Calculated properties

formula; symmetry; system; functional; result
GaAl6NAs6; Cm, no. 8; -1.2% axial strain in the [100] direction; LMBJ; calculated lowest direct bandgap 1.137 eV
Cd2Pb4I11Br; Pm, no. 6; with the lattice vectors of Sr2Pb4I11Br; DD-r2SCANH+SOC; calculated lowest direct bandgap 2.676 eV
cubic potassium niobium oxide; -; -1% axial strain in the [001] direction; HSE06; "calculated lowest direct bandgap 3.564 eV; median energy of optical transitions 7.350 eV; strain energy per atom 1.767 meV/atom; tension-positive uniaxial stress -4.286 GPa"
SbF3; P63/mmc; -; TASK; calculated lowest direct bandgap 5.534 eV
SbOCl; P4/nmm; -; HSE03; "calculated lowest direct bandgap 3.609 eV; median energy of optical transitions 6.647 eV"
PbTiGe2O7; C2; on the lattice of CaTiGe2O7; HSE06; calculated lowest direct bandgap 3.655 eV
C12H10N2Te2; P1; at 3 GPa; HSE06+D3(BJ); calculated lowest direct bandgap 2.286 eV
LiAlSiGeO6; P2, no. 3; +1% (010) biaxial strain; PBE0; calculated lowest direct bandgap 7.179 eV